Simulation summary

r²SCAN gives Al$_4$Ga$_2$O$_9$ (#165) (temperature: 300) a max. principal κ$_L$ (300 K, BTE, r2SCAN) of 17.69 W m⁻¹ K⁻¹, an isotopically pure average lattice thermal conductivity at 300 K (r2SCAN, BTE) of 15.75 W m⁻¹ K⁻¹, a r2SCAN BTE 4ph share of heat-carrying phonon scattering at T = 300 K of 3.3 %, a mean free path above which phonons carry half of the heat at 300 K (Boltzmann transport, r²SCAN) of 84.1 nm, a lattice thermal conductivity κ$_a$ at 300 K from r2SCAN BTE calculations of 14.56 W m⁻¹ K⁻¹ and a κ$_{lat}$,b (300 K, BTE, r2SCAN) of 14.56 W m⁻¹ K⁻¹. r²SCAN gives HgTe$_8$Tl$_4$Zn$_5$ (#5) (temperature: 300) a max. principal κ$_L$ (300 K, BTE, r2SCAN) of 0.43 W m⁻¹ K⁻¹, an isotopically pure average lattice thermal conductivity at 300 K (r2SCAN, BTE) of 0.36 W m⁻¹ K⁻¹, a r2SCAN BTE 4ph share of heat-carrying phonon scattering at T = 300 K of 21.4 %, a mean free path above which phonons carry half of the heat at 300 K (Boltzmann transport, r²SCAN) of 29.8 nm, a lattice thermal conductivity κ$_a$ at 300 K from r2SCAN BTE calculations of 0.33 W m⁻¹ K⁻¹ and a κ$_{lat}$,b (300 K, BTE, r2SCAN) of 0.32 W m⁻¹ K⁻¹.